{"compound": "4-atom Ni nanocluster on the (101) face of α-cristobalite SiO2 carrying 2.4 Me3SiO groups/nm² and 2.4 OH groups/nm²", "system": "energetically preferred flat adsorption geometry", "method": "r²SCAN+rVV10", "remark": "may include a change of the surface itself; an atom lies within the surface; the flat form isn't level", "minimum intra-cluster Ni-Ni bond length [Å]": 2.23, "minimum distance to surface H atoms [Å]": 1.75, "cluster net charge from Bader analysis [e]": 0.27, "net Hirshfeld spin moment of the cluster [μ_B]": 2.2, "cluster/support interaction energy with the isolated cluster kept at its adsorbed geometry (positive for attraction) [eV]": 2.17}